We ran DFT-PBEsol on HfW3 (space group P4/mmm) and found that its density of states within about 0.2 eV of the Fermi level is 0.787 states/eV per atom, its mean Fermi velocity is 5.940 10⁵ m/s, its shear modulus (Hill average) is 79.80 GPa, its Young's modulus (Hill average) is 216.6 GPa, its elastic constant C11 is 350.9 GPa and its elastic constant C12 is 202.5 GPa.
We ran PBEsol+SOC on Hf2Ru (space group P-3m1) and found that its density of states within about 0.2 eV of the Fermi level is 1.199 states/eV per atom.
When AlCuMo (space group Fmmm) (at the lattice parameters of RuCuAl) is calculated with HSEsol, the density of states within about 0.2 eV of the Fermi level is 0.318 states/eV per atom.
We ran DFT-PBEsol on HfMo2P4Ta (space group Pmm2) and found that its density of states within about 0.2 eV of the Fermi level is 0.354 states/eV per atom, its shear modulus (Hill average) is 127.5 GPa, its Young's modulus (Hill average) is 316.4 GPa, its Poisson's ratio (Hill average) is 0.241, its longitudinal speed of sound in a polycrystal is 6.367 km/s and its transverse speed of sound in a polycrystal is 3.722 km/s.
We ran DFT-r2SCAN on Bi2CdN4Si (space group I-42m) (at p = 10 GPa) and found that its density of states within about 0.2 eV of the Fermi level is 0.075 states/eV per atom.
When Hf2TiN2 (space group R-3m) (on the lattice of Hf2ZrN2) is calculated with DFT-HSE06, the density of states within about 0.2 eV of the Fermi level is 0.313 states/eV per atom.
We ran r2SCAN+SOC on BaRh2Zn3 (space group P6/mmm) and found that its density of states within about 0.2 eV of the Fermi level is 0.242 states/eV per atom.
We ran DFT-PBEsol on TiAuZn4 (space group P6/mmm) and found that its density of states within about 0.2 eV of the Fermi level is 0.502 states/eV per atom, its shear modulus (Hill average) is 50.39 GPa, its Young's modulus (Hill average) is 133.2 GPa, its elastic constant C11 is 218.9 GPa, its elastic constant C12 is 92.24 GPa and its elastic constant C13 is 71.54 GPa.
We ran BEEF-vdW on V6Mo (space group R-3) (+3% biaxial strain in the (0001) plane) and found that its density of states within about 0.2 eV of the Fermi level is 1.558 states/eV per atom, its energy relative to the unstrained cell is 13.04 meV/atom and its mean in-plane stress, positive in tension is 4.941 GPa.
We ran LDA+SOC on LiTe2Y (space group P4/mmm) and found that its density of states within about 0.2 eV of the Fermi level is 0.174 states/eV per atom and its mean Fermi velocity is 2.752 10⁵ m/s.
When unstrained CoFe (Pm-3m) is measured, the ordered moment is 2.8 μB (for Fe, ordered alloy, approximate, neutron diffraction and magnetization). When B2 CoFe (space group Pm-3m) (-2.4% biaxial strain in the (110) plane) is calculated with DFT-HSE06, the density of states within about 0.2 eV of the Fermi level is 0.135 states/eV per atom, the spin polarisation near the Fermi level is 63.59 %, the largest spin moment on one atom is 3.315 μB, the energy relative to the unstrained cell is 17.12 meV/atom and the mean in-plane stress, positive in tension is -10.53 GPa.
When BiO2PPd2Sc2 (space group P4mm) is calculated with optB88-vdW, the density of states within about 0.2 eV of the Fermi level is 0.602 states/eV per atom.
When MAX-phase CGaV2 (+3.6% uniaxial deformation along [11-20], cell otherwise fixed) is calculated with DFT-r2SCAN, the density of states within about 0.2 eV of the Fermi level is 0.586 states/eV per atom, the energy relative to the unstrained cell is 15.52 meV/atom and the uniaxial stress, positive in tension is 11.36 GPa.
We ran DFT (LDA) on MoReS3Se (space group P3m1) and found that its density of states within about 0.2 eV of the Fermi level is 0.478 states/eV per atom.
We ran SCAN on CuMgTiZn (space group F-43m) and found that its density of states within about 0.2 eV of the Fermi level is 0.476 states/eV per atom and its mean Fermi velocity is 4.686 10⁵ m/s.
We ran MS2 on antiperovskite AlCSc3 and found that its density of states within about 0.2 eV of the Fermi level is 0.134 states/eV per atom.
We ran mTASK on CoCu2 (space group P-62m) and found that its density of states within about 0.2 eV of the Fermi level is 1.171 states/eV per atom, its spin polarisation near the Fermi level is -76.30 % and its largest spin moment on one atom is 1.992 μB.
We ran HISS on NiAgIn4 (space group P4/mmm) and found that its density of states within about 0.2 eV of the Fermi level is 0.273 states/eV per atom.
We ran HISS on Ge6SiC (space group P3m1) (+0.75% biaxial strain in the (0001) plane) and found that its density of states within about 0.2 eV of the Fermi level is 0.045 states/eV per atom, its energy relative to the unstrained cell is 1.510 meV/atom and its mean in-plane stress, positive in tension is 1.633 GPa.
Measurements on MnNi2Ga (Fm-3m) find an ordered moment of 3.05 μB (for Mn, 220 K, powder neutron diffraction). We ran WC on MnNi2Ga (space group Fm-3m) and found that its density of states within about 0.2 eV of the Fermi level is 0.684 states/eV per atom, its mean Fermi velocity is 4.122 10⁵ m/s, its spin polarisation near the Fermi level is -30.78 % and its largest spin moment on one atom is 3.192 μB.
We ran r2SCAN+rVV10 on AlCuNi (space group Imm2) (at the lattice parameters of PtCuAl) and found that its density of states within about 0.2 eV of the Fermi level is 0.465 states/eV per atom, its mean Fermi velocity is 6.369 10⁵ m/s, its Drude plasma energy (mean over directions) is 6.550 eV and its resistivity times mean free path, ρλ (mean over directions) is 8.696 10⁻¹⁶ Ω m².
We ran SCAN on MoP4TaW2 (space group Pmm2) and found that its density of states within about 0.2 eV of the Fermi level is 0.414 states/eV per atom.
We ran WC on ordered Sr0.5Ca0.5Br (space group R-3m) and found that its density of states within about 0.2 eV of the Fermi level is 0.610 states/eV per atom and its mean Fermi velocity is 3.368 10⁵ m/s.
When GaMg2Sn (space group I4/mmm) (at the lattice parameters of Mg2AlSn) is calculated with DFT-r2SCAN, the density of states within about 0.2 eV of the Fermi level is 0.371 states/eV per atom, the mean Fermi velocity is 13.38 10⁵ m/s, the Drude plasma energy (mean over directions) is 9.487 eV, the Drude plasma energy (in the basal plane) is 10.05 eV, the Drude plasma energy (along c) is 8.257 eV and the resistivity times mean free path, ρλ (mean over directions) is 7.926 10⁻¹⁶ Ω m².
When V2CO (space group I41/amd) (on the lattice of Ti2CO) is calculated with DFT-r2SCAN, the density of states within about 0.2 eV of the Fermi level is 0.956 states/eV per atom.
When Cu2IrZn (space group P4/mmm) is calculated with DFT-r2SCAN, the density of states within about 0.2 eV of the Fermi level is 0.459 states/eV per atom and the mean Fermi velocity is 5.408 10⁵ m/s.
We ran DFT-PBEsol on AlCo2Fe (space group P4/mmm) and found that its density of states within about 0.2 eV of the Fermi level is 0.402 states/eV per atom, its mean Fermi velocity is 3.948 10⁵ m/s, its spin polarisation near the Fermi level is 16.91 %, its shear modulus (Hill average) is 107.1 GPa, its Young's modulus (Hill average) is 273.6 GPa and its elastic constant C11 is 372.1 GPa.
We ran DFT-HSE06 on ordered Zr0.5Ti0.5Zn2 (space group Pmmm) and found that its density of states within about 0.2 eV of the Fermi level is 0.535 states/eV per atom.
We ran DFT (LDA) on GeSi2Zr2 (space group C2/c) and found that its density of states within about 0.2 eV of the Fermi level is 0.339 states/eV per atom.
We ran vdW-DF-cx on AgBrCl (space group P21/m) and found that its density of states within about 0.2 eV of the Fermi level is 0.693 states/eV per atom.
When CaAg2La (space group Fm-3m) is calculated with r2SCAN+D4, the density of states within about 0.2 eV of the Fermi level is 0.753 states/eV per atom and the mean Fermi velocity is 4.423 10⁵ m/s.
When Al4HfTi2 (space group I4/mmm) is calculated with DFT-r2SCAN, the density of states within about 0.2 eV of the Fermi level is 0.667 states/eV per atom.